Computed values

## ordered Sn0.25Si0.75 (P-3m1, no. 164)
PET-OMAD-S (machine-learned potential) results
average volume per atom: 23.3 Å³ per atom